| formula | symmetry | system | functional | result | measured |
|---|---|---|---|---|---|
| scandium indium aluminum nitride ScInAlN₃ | P3m1 | under uniaxial strain of -3% in the [11̄00] direction | DFT (LDA) | length of lattice vector a 3.037 Å; unit-cell parameter c 7.594 Å; density 6.141 g/cm3; average distance from each atom to its closest neighbor 2.105 Å; d_min(N–first shell) 2.029 Å; maximum first-shell N–neighbour separation r_max 2.295 Å | - |
| barium strontium tantalum oxide BaSrTa₂O₆ | Amm2 | under uniaxial strain of +1.6% in the [100] direction | DFT-PBE | length of lattice vector a 7.908 Å; b 3.191 Å; unit-cell parameter c 10.90 Å; density 8.247 g/cm3; average distance from each atom to its closest neighbor 2.193 Å; d_min(O–first shell) 2.039 Å | - |
| C₃Si₇ | Imm2 | - | DFT-PBEsol | length of lattice vector a 3.283 Å; b 3.476 Å; unit-cell parameter c 24.89 Å; density 2.720 g/cm3; average distance from each atom to its closest neighbor 2.032 Å; d_min(C–first shell) 1.917 Å | - |
| molybdenum mononitride | P6₃/mmc | under an applied pressure of 4 GPa | DFT-PBE | length of lattice vector a 2.848 Å; unit-cell parameter c 11.38 Å; density 9.136 g/cm3; average distance from each atom to its closest neighbor 2.159 Å; d_min(Mo–first shell) 2.143 Å; maximum first-shell Mo–neighbour separation r_max 2.207 Å | MoN (hexagonal) at ambient pressure: density 9.2 g/cm³ (298 K) |
| hafnium zirconium titanium nitride Hf₂ZrTiN₄ | Cm | -0.8% equibiaxial strain in (001) | DFT-PBE | length of lattice vector a 10.44 Å; b 3.156 Å; unit-cell parameter c 5.549 Å; density 10.19 g/cm3; average distance from each atom to its closest neighbor 2.214 Å; d_min(Zr–first shell) 2.241 Å | - |
| GeSiO4 | C2 | +4.5% biaxial strain in the (001) plane | DFT-PBE | length of lattice vector a 5.402 Å; b 9.198 Å; unit-cell parameter c 8.452 Å; density 2.606 g/cm3; average distance from each atom to its closest neighbor 1.667 Å; d_min(Ge–first shell) 1.757 Å | - |
| PtS₂Se₂Sn | P2/m | - | PBE+D3(BJ) | length of lattice vector a 5.420 Å; b 3.734 Å; unit-cell parameter c 6.404 Å; density 6.866 g/cm3; average distance from each atom to its closest neighbor 2.478 Å; lattice parameter β (conventional cell) 91.10 ° | - |
| scandium indium gallium oxide ScInGa₂O₆ | P3m1 | +1% equibiaxial strain in (0001) | DFT-PBEsol | length of lattice vector a 3.348 Å; unit-cell parameter c 12.06 Å; density 5.604 g/cm3; average distance from each atom to its closest neighbor 2.021 Å; d_min(Sc–first shell) 1.933 Å; maximum first-shell Sc–neighbour separation r_max 2.129 Å | - |